Computed values

orthorhombic Co3Si (Cmcm), (010) facet, 7.3 Å film by PET-OMat-S (machine-learned potential) -> E_surf 2.43 J/m²
tetragonal Mg2Rh2Si (P4/mbm) by GGA-PBEsol -> heat of formation -0.65 eV/atom
trigonal YScSb2 (P-3m1) by GGA-PBEsol -> theoretical band gap 0.00 eV
tetragonal RhPt2Al3 (P4/mmm), (110) facet, 8.2 Å film by optB86b-vdW (remark: doubtful: it includes the strain energy of another functional's geometry) -> E_surf 1.59 J/m²
rhombohedral RhPt4 (R-3m), (10-11) facet, 7.1 Å film by SOGGA -> vacuum work function 5.57 eV
atokite (Pd3Sn), tantalum at the palladium position (Ta_Pd), 1 in 24 by MACE-MPA-0+D3(BJ) (machine-learned potential) -> ΔE_sub 0.83 eV
orthorhombic LaMn2SiN (Cmcm), (100) facet, 5.7 Å film by N12 (remark: not the ground state; doubtful: it includes the strain energy of another functional's geometry) -> E_surf 2.05 J/m²
trigonal Pt2Ga2Al (P-3m1) by PET-OMAD-S (machine-learned potential) -> lowest Γ-point phonon frequency excluding acoustic modes (imaginary reported as negative) 94.69 cm^-1
cubic calcium nitride fluoride (Fd-3m) by r²SCAN -> electron effective mass m* 0.48 m₀
tetragonal Ni2CuAl (I4/mmm), (100) facet, 9.3 Å film by r²SCAN+rVV10 -> density of states N(E) averaged over approximately EF ± 0.2 eV 0.426 states/eV per atom
tetragonal Y4InSe3 (I4/mmm), phosphorus at the selenium position (P_Se) (site 2 of 2), 1 in 15 by optB88-vdW -> density of states N(E) averaged over approximately EF ± 0.4 eV 0.316 states/eV per atom
orthorhombic WAg (Cmme) by r²SCAN+SOC -> density of states N(E) averaged over approximately EF ± 0.2 eV 0.427 states/eV per atom, average Fermi velocity 5.588 10⁵ m/s
tetragonal HfTiMoPd (P4mm), (110) facet, 9.1 Å film by HSE -> theoretical band gap 0.00 eV
ZrTaCo3Ni (R3m) by EAM (force field) -> GH 67.00 GPa, aggregate Young's modulus Y (VRH) 177.7 GPa, Γ-point frequency of the computational cell's topmost phonon branch 399.5 cm^-1, mixing energy relative to ZrTaCo4 and ZrTaNi4 in the F-43m structure 0.842 meV/atom, Poisson's ratio from the Hill-averaged bulk and shear moduli 0.326, vL (polycrystal) 4.963 km/s
tetragonal Mg6LaSc (P4/mmm), zirconium at the scandium position (Zr_Sc), 1 in 4 by PET-OMAD-S (machine-learned potential) -> ΔE_sub 0.54 eV
Mg7CdGe4O16 (C2221), middle pair by HSE -> theoretical maximum bandgap in the neighbourhood of the Fermi energy 4.486 eV, theoretical ε(lowest unoccupied) − ε(highest occupied) 4.486 eV, pair interaction energy (negative = attractive) -0.176 eV